Simulation summary

formula & theory & density of states N(E) averaged over approximately E$_F$ ± 0.2 eV [states/eV per atom] & average band velocity magnitude at E$_F$ [10⁵ m/s] \\
\hline
CsCl-type AlRu & DFT-PBEsol & 0.782 & 5.575 \\